Simulation summary

Ba4SiGe3O12 (P1) by rigid-ion Morse (force field) => K0 35 GPa